First-principles data

Compound  Case  Functional  Remark  Result
vapor-phase conversion of TiBr4 and Ga(CH3)3 into Ti(CH3)Br3 and Ga(CH3)2Br by exchange of ligands  -  ωB97X-D3(BJ)  -  change in entropy from reactants to products at 298 K and 1 bar 18.7 J/(mol K); zero-point energy difference (products minus reactants) -0.4 kJ/mol
gas-phase oxidative addition Rh(MeCp) + PH3 → RhH(MeCp)(PH2)  -  ωB97X-D3(BJ)  -  change in entropy from reactants to products at 298 K and 1 bar -162.9 J/(mol K); zero-point energy difference (products minus reactants) 9.2 kJ/mol
the gas-phase protolysis SiHI2NH2 + NH3 → SiI2(NH2)2 + H2  -  ωB97X-D3(BJ)  -  change in entropy from reactants to products at 298 K and 1 bar -41.8 J/(mol K); zero-point energy difference (products minus reactants) -15.4 kJ/mol
reaction of RuCl4 with H2O2 to form Ru(OOH)Cl3 and HCl in the gas phase  -  ωB97X-D3(BJ)  a ground state's spin is unsure  change in entropy from reactants to products at 298 K and 1 bar -4.7 J/(mol K); zero-point energy difference (products minus reactants) -8.5 kJ/mol
the gas-phase ligand exchange RhF6 + SiH2I2 → RhF5I + SiH2FI  -  ωB97X-D3(BJ)  spin-contaminated; a ground state's spin is unsure  change in entropy from reactants to products at 298 K and 1 bar 25.2 J/(mol K); zero-point energy difference (products minus reactants) -1.6 kJ/mol
gas-phase protolysis MoHCp2I + HI → MoCp2I2 + H2  -  ωB97X-D3(BJ)  -  change in entropy from reactants to products at 298 K and 1 bar -33.0 J/(mol K); zero-point energy difference (products minus reactants) -6.0 kJ/mol
gas-phase reaction Al(CH3)3 + SiH3NHSiH3 → Al(N(SiH3)2)(CH3)2 + CH4  second reactant: a molecular model of an imide bridge; surface modeled: silicon nitride  ωB97X-D3(BJ)  -  change in entropy from reactants to products at 298 K and 1 bar -44.4 J/(mol K)
gas-phase ligand-exchange reaction YCl3 + SiH3N(CH3)2 → Y(N(CH3)2)Cl2 + SiH3Cl  -  ωB97X-D3(BJ)  -  change in entropy from reactants to products at 298 K and 1 bar -6.4 J/(mol K); zero-point energy difference (products minus reactants) -2.4 kJ/mol